Computed values

PBE+D3(BJ) gives As2Pd in I4/mmm a calculated density of 8.352 g/cc, a mean nearest-neighbor separation of 2.705 Å, an a-axis lattice constant of 2.989 Å, a length of lattice vector c of 11.41 Å and an average nearest-neighbor distance at the 4-coordinate As site of 2.705 Å. As measured, As2Pd (pyrite, Pa-3) has a density of 7.94 g/cm³ (298 K).
r²SCAN gives HfTiVN3 in No. 156 an electronic density of states near the Fermi level (within about 0.2 eV) of 0.452 states/eV per atom.
GGA-PBE gives ZrIr6Ge3Si3 in No. 187 a volume per atom of 16 Å3/atom.
PET-OMat-S (machine-learned potential) predicts that tetrataenite (FeNi) (under biaxial strain of -2% in the (001) plane) has a strain energy Es of 6.698 meV per atom and an average in-plane stress (σxx + σyy)/2 (tensile > 0) of -5.094 GPa.
GGA-PBE gives Zn2SnO4 in No. 55 a volume per atom of 12 Å3/atom.
r²SCAN gives PbC5 in P3m1 an E_f of 1.4 eV/atom.
MACE-MPA-0 (machine-learned potential) gives ordered Si0.1Ge0.9 in No. 160 a volume per atom of 23 Å3/atom.
GGA-PBE predicts that MgCdZn4O6 in P3m1 has an effective mass of electrons of 0.15 m_0.
GGA-PBE gives Zr3Ge3N8 in Imm2 (+1% uniaxial strain along [001]) an effective mass of electrons of 0.26 m_0.
PET-MAD-S 1.6 (machine-learned potential) predicts that YScIn2N4 in No. 47 (remark: without LO-TO splitting) has an ω_max(Γ) of 585 cm-1.
GGA-PBEsol gives ordered In0.25Ga0.75N in No. 156 a bulk modulus B of 170 GPa.
HSE06 gives a free-standing 2D crystal of HfZrTiSe6 a theoretical energy gap of 0.9 eV.
MACE-MPA-0 (machine-learned potential) gives CoMnNiS4 in No. 74 a G_VRH of 43.65 GPa and an isotropic Young's modulus in the Voigt–Reuss–Hill (VRH) scheme of 115.3 GPa.
GGA-PBE predicts that Zr4CoCu in No. 97 has a calculated density of 7.242 g/cc, a mean nearest-neighbor separation of 2.721 Å, an a-axis lattice constant of 6.537 Å, a length of lattice vector c of 5.231 Å and an average nearest-neighbor distance at the 10-coordinate Cu site of 2.742 Å.
GGA-PBEsol gives ordered Ta0.5Nb0.5Ir in No. 123 (under biaxial strain of -1.6% in the (001) plane) a volume per atom of 15 Å3/atom.
vdW-DF gives TaV2MoCN3 in No. 156 an electronic density of states at the Fermi level N(EF) of 0.299 states/eV per atom.
rev-vdW-DF2 predicts that PdTe in No. 166 (using the PtTe cell parameters) has a mean nearest-neighbor separation of 2.626 Å and an average nearest-neighbor distance at the 6-coordinate Pd site of 2.666 Å.
GGA-PBEsol gives a sheet of InI (remark: without LO-TO splitting) an ω_max(Γ) of 106 cm-1.
PBEsol+D3(BJ) predicts that SnO in No. 31 (+0.5% uniaxial deformation along [001]) (remark: doubtful: it relaxed to a cell whose proportions differ from the given one's by over 8%) has a strain energy Es of 0.058 meV per atom and a uniaxial normal stress (compression negative) of 0.194 GPa.
GGA-PBEsol gives Ge2Si3 in Cm an average nearest-neighbor distance at the 4-coordinate Ge site of 2.405 Å.
GGA-PBE predicts that ordered PbZr0.5Ti0.5O3 in No. 160 (under biaxial strain of -0.5% in the (0001) plane) has a hole conductivity effective mass (directional harmonic mean) of 0.686 m_0, a strain energy Es of 0.561 meV per atom and an average in-plane stress (σxx + σyy)/2 (tensile > 0) of -1.361 GPa.
r²SCAN predicts that a free-standing 2D crystal of CuTe (+4.5% equibiaxial in-plane strain) has an electronic density of states near the Fermi level (within about 0.2 eV) of 0.425 states/eV per atom, a strain energy Es of 22.23 meV per atom and an average in-plane stress (tensile positive) of 2.141 N/m.
WC gives ScInAlN3 in No. 12 (under biaxial strain of -1.2% in the (100) plane) a theoretical Eg^dir of 2.627 eV.
GGA-PBE predicts that a free-standing 2D crystal of HfTaSe4 (uniaxial ΔL/L0 = +2% along the in-plane direction orthogonal to a shortest lattice vector) has a work function of 4.8 eV.